Computed values

1. amorphous multicomponent oxide with In, Ga and Zn cations in a mole ratio of 1:3:2, O atom (neighbours Ga at 1.92 Å (which has 4 O), In at 2.17 Å (5 O), In at 2.22 Å (6 O), In at 2.47 Å (6 O)), no defects, quench #1, broadening = 1 eV, energy calibrated to expt. ZnO peak: r2SCAN with a full core hole (remark: such values missed their lab check; a learned potential made the glass) oxygen K-edge photoabsorption onset (defined by σ reaching 0.25 Mb) 531.93 eV, centroid energy of the O K-edge absorption spectrum between 528 and 548 eV 538.39 eV, photon energy of the 1st of 3 absorption maxima at the oxygen K edge 533.7 eV, position of the 2nd of 3 oxygen K-edge absorption peaks 537.9 eV, O K-edge absorption peak energy (3rd of 3 peaks) 539.7 eV
2. SiCl3 + SiH3Cl abstraction channel of the gas-phase SiCl4 + SiH3 reaction: r2SCAN-D4//ωB97X-D3(BJ) (remark: the same calculation in ωB97M-V missed its lab check on activation energies) 298 K activation enthalpy for the doublet channel measured from the separated-reactant asymptote 49.7 kJ/mol
3. gas-phase EI fragmentation pathway AlHF + e⁻ → AlF + H⁺ + 2e⁻: CCSD(T)//ωB97X-D3(BJ) (remark: not checked against measurements) 0 K thermochemical threshold energy 14.97 eV
4. second transition state in the aqueous cleavage of the Si-O bond of Si(OSi(OH)3)2F-OSi(OH)3 (a cluster model of SiO2) by water, 3 further explicit waters, in pure water, associative path; at this point: H transfer: ωB97M-V/SMD//B3LYP-D4 Wiberg bond index of the Si–O bond to the leaving group 0.67, q_IAO(central Si) 1.95 e, IAO charge on the leaving O -1.02 e
5. cubic Rh (Fm-3m), freestanding 1.32-nm-thick (111)-oriented thin film, 6-layer slab at 300 K, current in the [10-1] direction: PBEsol on rescaled r2SCAN geometries (remark: not checked against measurements; functionals differ widely on its moments) G_ball/W 32.4 G₀/nm, ballistic conductance per unit cross-sectional area 1.92 ×10¹⁵ S/m², Sharvin conductance per unit area relative to the bulk value 0.824, (σ/τ)/(σ/τ)_bulk at equal constant τ 0.642
6. polar orthorhombic (Pca21) ZrO2 with Sb on 12.5% of the cation sites and compensating vacancies on 3.12% of the O sites, stress-free, one quasi-random Zr28Sb4O62 cell, uniform polarization reversal with the polar and spacer layers swapping roles: r2SCAN (remark: the same calculation in r2SCAN+rVV10 missed its lab check; real films switch at far lower fields) intrinsic switching field from the maximum slope of the energy path, forward 7.7 MV/cm, homogeneous-switching coercive field from the path's steepest slope, backward 2.4 MV/cm
7. Co(CO)3(NO) on α-cristobalite SiO2(101) with 2.4 trimethylsiloxy and 2.4 OH groups per nm², coverage 0.61 × 10¹⁴ cm⁻², molecular state: r2SCAN+rVV10 (remark: not checked against measurements; one of several forms of this termination) adsorbate binding energy Eb (more negative = stronger binding) -0.53 eV
8. monoclinic Ga2O3 (C2/m), β-Ga2O3 type, a > c > b, monoclinic angle 104°, pure shear stress on the (100) plane in the [010] direction: r2SCAN d(Ga–O) of the most stretched bond at shear strain γ = 0% 2.078 Å, d(Ga–O) of the most stretched bond at shear strain γ = 1.4% 2.083 Å, d(Ga–O) of the most stretched bond at shear strain γ = 3.5% 2.092 Å, d(Ga–O) of the most stretched bond at shear strain γ = 7% 2.110 Å, d(Ga–O) of the most stretched bond at shear strain γ = 10.5% 2.129 Å, d(Ga–O) of the most stretched bond at shear strain γ = 12.2% 2.142 Å
9. non-polar orthorhombic (Pbcn) HfO2 with Co on 3.12% of the cation sites and compensating vacancies on 1.56% of the O sites, stress-free, one quasi-random Hf31CoO63 cell: PBEsol (remark: not checked against measurements) shortest edge length of the pseudo-cubic unit cell 4.905 Å, pseudocubic lattice parameter bpc, with apc ≤ bpc ≤ cpc 5.199 Å, longest pseudocubic axis 5.705 Å
10. gaseous RuMeCl3, name: trichloro(methyl)ruthenium: r2SCAN-D4//ωB97X-D3(BJ) (remark: a ground state's spin is unsure) triplet energy relative to the singlet (without ZPE) -0.02 eV, quintet energy relative to the singlet without ZPE or thermal corrections 0.21 eV
11. diamond cubic Si (Fd-3m), B on Si's site next to interstitial Fe, in its lowest form at each charge: DD-r2SCAN relaxation volume ΔV_rel of the +1 charge state, Fermi energy at the valence band edge -10.5 Å3, ΔV_rel (q = +1, EF = EC) -13.2 Å3, lower bound over defect orientations of the formation energy change per unit tensile biaxial strain in the (001) plane, charge +1, Fermi level at VBM 78 meV/%, (dE_f/dε_∥)_max over orientations, (001) biaxial strain, tension positive, q = +1, EF = E_VBM 84 meV/%, strain derivative of the defect formation energy for uniaxial stress along [110] (tensile strain positive), charge state +1, EF at the VBM, minimum over defect orientations 25 meV/%, max. dE_f/dε over orientations (uniaxial stress ∥ [110], tensile ε > 0, q = +1, EF = E_VBM) 55 meV/%
12. the reaction CH3I* → CH3* + I* on Ir(111): rev-vdW-DF2 (remark: this method missed its lab check) intrinsic activation energy of the surface step, from the adsorbed reactant 0.51 eV, transition-state energy relative to the gas-phase reactant -0.55 eV